DFT results

HSE06@PBE predicts that the (010) surface of SiGe (Cm) (7.9 Å film, hydrogen-capped) has a calculated smallest direct gap of 1.825 eV.